Calculated properties

- h-boron nitride (P6_3/mmc, No. 194), complex of O replacing N and Mg replacing B, at the measured lattice, charge +1, spin 1/2, about Cs symmetry, nucleus: B with 3 N at 1.44 to 1.45 Å, 3.76 Å from the atom with the most spin, mean of 2 alike: HSE06 hybrid DFT e²qQ/h for ¹¹B 3.72 MHz, η_Q 0.02, Voronoi atomic spin population ρ 0.003 electrons, s-projected spin magnetization within the atom's PAW sphere 0.001 electrons, spin-up minus spin-down p occupation in the atom's PAW sphere 0.002 electrons